Computed values

We ran r2SCAN on YSc4GaN6 (space group P3m1) and found that its C13 is 94.45 GPa, its C33 is 426.1 GPa, its C44 is 113.3 GPa, its Poisson's ratio (Voigt–Reuss–Hill average) is 0.248, its longitudinal sound speed in the polycrystalline material is 8.558 km/s and its S-wave velocity of the polycrystalline material is 4.951 km/s.
When BaMgPH (space group P4/nmm) is calculated with r2SCAN, the C13 is 27.53 GPa, the C33 is 53.54 GPa, the C44 is 28.84 GPa, the Poisson's ratio (Voigt–Reuss–Hill average) is 0.222, the longitudinal sound speed in the polycrystalline material is 4.728 km/s and the S-wave velocity of the polycrystalline material is 2.826 km/s.
We ran PBEsol on MnCo2Al3 (space group I4/mmm) and found that its C13 is 126.0 GPa, its C33 is 278.6 GPa, its C44 is 138.1 GPa, its largest on-site spin moment is 1.598 μB, its Poisson's ratio (Voigt–Reuss–Hill average) is 0.243 and its longitudinal sound speed in the polycrystalline material is 7.339 km/s.
When MgCu2SiS4 (space group I-42m) is calculated with r2SCAN, the C13 is 65.22 GPa, the C33 is 98.92 GPa, the C44 is 43.30 GPa, the Poisson's ratio (Voigt–Reuss–Hill average) is 0.326, the longitudinal sound speed in the polycrystalline material is 5.987 km/s and the S-wave velocity of the polycrystalline material is 3.040 km/s.
When SrSnTi2O6 (space group R3) (at the lattice parameters of SrSnHf2O6) is calculated with r2SCAN, the C13 is 9.64 GPa, the C33 is 6.66 GPa, the C44 is 21.40 GPa, the Poisson's ratio (Voigt–Reuss–Hill average) is 0.181, the longitudinal sound speed in the polycrystalline material is 3.596 km/s and the S-wave velocity of the polycrystalline material is 2.244 km/s.
We ran PBEsol on LiYbS2 (space group R-3m) and found that its C13 is 25.66 GPa, its C33 is 83.54 GPa, its C44 is 26.94 GPa, its Poisson's ratio (Voigt–Reuss–Hill average) is 0.232, its longitudinal sound speed in the polycrystalline material is 4.391 km/s and its S-wave velocity of the polycrystalline material is 2.593 km/s.
When Y2PtZn (space group P4/mmm) (at the lattice parameters of Y2NiZn) is calculated with HSE06, the C13 is 70.77 GPa, the C33 is 142.2 GPa, the C44 is 48.56 GPa, the Poisson's ratio (Voigt–Reuss–Hill average) is 0.296, the longitudinal sound speed in the polycrystalline material is 4.335 km/s and the S-wave velocity of the polycrystalline material is 2.332 km/s.
We ran r2SCAN on YScPt2 (space group P4/mmm) and found that its C13 is 110.6 GPa, its C33 is 194.4 GPa, its C44 is 42.71 GPa, its Poisson's ratio (Voigt–Reuss–Hill average) is 0.361, its longitudinal sound speed in the polycrystalline material is 4.103 km/s and its S-wave velocity of the polycrystalline material is 1.913 km/s.
We ran PBEsol on Nb2Co2GaBi (space group I-42d) and found that its C13 is 101.2 GPa, its C33 is 293.8 GPa, its C44 is 70.94 GPa, its Poisson's ratio (Voigt–Reuss–Hill average) is 0.291, its longitudinal sound speed in the polycrystalline material is 5.330 km/s and its S-wave velocity of the polycrystalline material is 2.895 km/s.
We ran r2SCAN on Hf2C (space group P-3m1) and found that its C13 is 55.87 GPa, its C33 is 291.2 GPa, its C44 is 26.28 GPa, its Poisson's ratio (Voigt–Reuss–Hill average) is 0.311, its longitudinal sound speed in the polycrystalline material is 4.333 km/s and its S-wave velocity of the polycrystalline material is 2.269 km/s.
When RuFe3Al4 (space group P4/mmm) is calculated with PBEsol, the C13 is 151.4 GPa, the C33 is 293.0 GPa, the C44 is 143.5 GPa, the largest on-site spin moment is 0.785 μB, the Poisson's ratio (Voigt–Reuss–Hill average) is 0.262 and the longitudinal sound speed in the polycrystalline material is 7.171 km/s.
When In3ScO6 (space group R-3) (on the lattice of Y3ScO6) is calculated with r2SCAN, the C13 is 73.54 GPa, the C33 is 148.7 GPa, the C44 is 63.91 GPa, the Poisson's ratio (Voigt–Reuss–Hill average) is 0.289, the longitudinal sound speed in the polycrystalline material is 5.606 km/s and the S-wave velocity of the polycrystalline material is 3.054 km/s.
We ran LDA on FeRh4Zn2Sn (space group P4/mmm) and found that its C13 is 181.8 GPa, its C33 is 313.5 GPa, its C44 is 118.8 GPa, its largest on-site spin moment is 3.177 μB, its magnetocrystalline anisotropy per atom (positive favours an easy axis over an easy plane) is -0.085 meV atom⁻¹ and its K_MCA (> 0 for an easy axis) is -1.014 MJ/m³.
When Ca2PH (space group P4/nmm) is calculated with PBEsol, the C13 is 19.93 GPa, the C33 is 156.2 GPa, the C44 is 32.38 GPa, the Poisson's ratio (Voigt–Reuss–Hill average) is 0.213, the longitudinal sound speed in the polycrystalline material is 6.512 km/s and the S-wave velocity of the polycrystalline material is 3.931 km/s.
We ran PBEsol on MnNi6Cu (space group P4/mmm) and found that its C13 is 159.7 GPa, its C33 is 277.9 GPa, its C44 is 141.1 GPa, its largest on-site spin moment is 2.941 μB, its Poisson's ratio (Voigt–Reuss–Hill average) is 0.289 and its longitudinal sound speed in the polycrystalline material is 6.026 km/s.
We ran r2SCAN+D3(BJ) on Sr2TeI2 (space group R-3m) and found that its C13 is 9.32 GPa, its C33 is 20.60 GPa, its C44 is 7.33 GPa and its Poisson's ratio (Voigt–Reuss–Hill average) is 0.261.
When BaVMnP2 (space group I-4m2) is calculated with rVV10 (remark: doubtful), the C13 is 47.77 GPa, the C33 is 106.4 GPa, the C44 is 42.13 GPa, the largest on-site spin moment is 2.524 μB, the magnetocrystalline anisotropy per atom (positive favours an easy axis over an easy plane) is 0.061 meV atom⁻¹ and the K_MCA (> 0 for an easy axis) is 0.487 MJ/m³.
When RbBrF (space group I4/mmm) is calculated with PBEsol, the C13 is 12.11 GPa, the C33 is 66.63 GPa, the C44 is 4.20 GPa, the Poisson's ratio (Voigt–Reuss–Hill average) is 0.325, the longitudinal sound speed in the polycrystalline material is 2.907 km/s and the S-wave velocity of the polycrystalline material is 1.482 km/s.
When Hf2Mn (space group I4/mmm) (at the lattice parameters of Ta2Mn) is calculated with r2SCAN, the C13 is 141.2 GPa, the C33 is 319.0 GPa, the C44 is 56.00 GPa, the Poisson's ratio (Voigt–Reuss–Hill average) is 0.343, the longitudinal sound speed in the polycrystalline material is 4.518 km/s and the S-wave velocity of the polycrystalline material is 2.208 km/s.
We ran PBEsol on CaSnSeO6 (space group P312) and found that its C13 is 53.58 GPa, its C33 is 118.1 GPa, its C44 is 43.31 GPa, its Poisson's ratio (Voigt–Reuss–Hill average) is 0.287, its longitudinal sound speed in the polycrystalline material is 6.063 km/s and its S-wave velocity of the polycrystalline material is 3.311 km/s.
We ran PBEsol on V2NbCo3 (space group P4/mmm) and found that its C13 is 210.3 GPa, its C33 is 310.4 GPa, its C44 is 101.1 GPa, its largest on-site spin moment is 1.185 μB, its Poisson's ratio (Voigt–Reuss–Hill average) is 0.357 and its longitudinal sound speed in the polycrystalline material is 6.172 km/s.
We ran PBEsol on BaVNiP2 (space group I-4m2) and found that its C13 is 54.34 GPa, its C33 is 108.2 GPa, its C44 is 45.55 GPa, its largest on-site spin moment is 0.934 μB, its magnetocrystalline anisotropy per atom (positive favours an easy axis over an easy plane) is 0.001 meV atom⁻¹ and its K_MCA (> 0 for an easy axis) is 0.011 MJ/m³.
We ran r2SCAN on NaSrSbCl6 (space group P312) and found that its C13 is 13.44 GPa, its C33 is 22.42 GPa, its C44 is 8.40 GPa, its Poisson's ratio (Voigt–Reuss–Hill average) is 0.323, its longitudinal sound speed in the polycrystalline material is 3.300 km/s and its S-wave velocity of the polycrystalline material is 1.688 km/s.
When MgSc2SiN4 (space group I-42m) is calculated with r2SCAN, the C13 is 141.2 GPa, the C33 is 187.1 GPa, the C44 is 84.19 GPa, the Poisson's ratio (Voigt–Reuss–Hill average) is 0.336, the longitudinal sound speed in the polycrystalline material is 8.531 km/s and the S-wave velocity of the polycrystalline material is 4.243 km/s.
We ran PBEsol on CsAgCdS2 (space group I-4m2) and found that its C13 is 18.46 GPa, its C33 is 43.03 GPa, its C44 is 13.40 GPa, its median of the optical transition energies is 5.371 eV, its Poisson's ratio (Voigt–Reuss–Hill average) is 0.287 and its longitudinal sound speed in the polycrystalline material is 3.099 km/s.
When UCoSb2 (space group P4/nmm) is calculated with PBEsol (remark: not the ground state), the C13 is 61.10 GPa, the C33 is 148.3 GPa, the C44 is 26.52 GPa, the largest on-site spin moment is 1.185 μB, the Poisson's ratio (Voigt–Reuss–Hill average) is 0.325 and the longitudinal sound speed in the polycrystalline material is 3.811 km/s.
We ran PBEsol on NiSi (space group P4/mmm) and found that its C13 is 179.8 GPa, its C33 is 246.4 GPa, its C44 is 11.89 GPa, its Poisson's ratio (Voigt–Reuss–Hill average) is 0.435, its longitudinal sound speed in the polycrystalline material is 5.944 km/s and its S-wave velocity of the polycrystalline material is 2.018 km/s.
We ran PBEsol on RhCo2Ir2Al5 (space group P4/mmm) and found that its C13 is 143.3 GPa, its C33 is 371.9 GPa, its C44 is 137.2 GPa, its largest on-site spin moment is 0.336 μB, its Poisson's ratio (Voigt–Reuss–Hill average) is 0.258 and its longitudinal sound speed in the polycrystalline material is 6.256 km/s.
We ran HSE12 on Ta2Cr (space group I4/mmm) and found that its C13 is 140.9 GPa, its C33 is 331.3 GPa, its C44 is 28.82 GPa, its Poisson's ratio (Voigt–Reuss–Hill average) is 0.394, its longitudinal sound speed in the polycrystalline material is 4.425 km/s and its S-wave velocity of the polycrystalline material is 1.851 km/s.
When Ta2MnPd9 (space group P4/mmm) is calculated with PBEsol, the C13 is 164.4 GPa, the C33 is 294.1 GPa, the C44 is 119.8 GPa, the largest on-site spin moment is 4.198 μB, the Poisson's ratio (Voigt–Reuss–Hill average) is 0.303 and the longitudinal sound speed in the polycrystalline material is 5.144 km/s.
We ran HSE06 on CV2 (space group P-3m1) and found that its C13 is 121.8 GPa, its C33 is 527.8 GPa, its C44 is 47.78 GPa, its Poisson's ratio (Voigt–Reuss–Hill average) is 0.362, its longitudinal sound speed in the polycrystalline material is 7.845 km/s and its S-wave velocity of the polycrystalline material is 3.648 km/s.
We ran r2SCAN+D3(BJ) on Hf5SSe9 (space group P3m1) and found that its C13 is 7.93 GPa, its C33 is 36.41 GPa, its C44 is 10.60 GPa and its Poisson's ratio (Voigt–Reuss–Hill average) is 0.213.